Simulation summary

Task: estimate the r2SCAN molecular dynamics result for the recoil ejection of SiHCl from the surface of HCl-modified Si(100) (5.1 HCl nm⁻² added to the bare p(2×2) buckled-dimer surface) (kick along the outward normal to the group SiHCl as a whole, which has 2 Si-Si bonds to the surface and whose Si lies 1.93 Å below the highest atom, 1.18 nm² cell at 0 K, one trajectory after a recoil of 6.046 eV).
Answer: Δr_max of the slab atoms as the ejected SiHCl comes clear 0.97 angstrom

Q: What does r2SCAN molecular dynamics give for the recoil ejection of SiF from the surface of β-Si3N4(0001) with 6.0 F and 6.0 NH per nm² (kick along the outward normal to the group SiF as a whole, which has 3 Si-N bonds to the surface and whose Si lies 1.28 Å below the highest atom, 1.50 nm² cell at 0 K, one trajectory after a recoil of 21.86 eV)?
A: The Δr_max of the slab atoms as the ejected SiF(NH) comes clear is 0.65 angstrom.

Q: What does r2SCAN molecular dynamics give for the recoil ejection of SiF3 from the surface of Si0.5Ge0.5(100)-(2×1), with one H on each dimer atom, then modified (H replaced by F: 4.9 per nm²) (kick along the outward normal to the group SiF3 as a whole, which has 1 Si-Ge bond to the surface and whose Si lies 0.89 Å below the highest atom, 1.22 nm² cell at 0 K, one trajectory after a recoil of 4.057 eV)?
A: The Δr_max of the slab atoms as the ejected SiF3 comes clear is 0.68 angstrom.

Q: What does r2SCAN molecular dynamics give for the recoil ejection of Hf from the surface of rearranged form of bare monoclinic HfO2(001) (kick along the outward normal to the Hf atom, which has 5 Hf-O bonds to the surface and lies 0.92 Å below the highest atom, 1.06 nm² cell at 0 K, one trajectory after a recoil of 15.09 eV) (remark: may be off, as the trajectory didn't conserve energy well)?
A: The Δr_max of the slab atoms as the ejected HfO2 comes clear is 0.47 angstrom.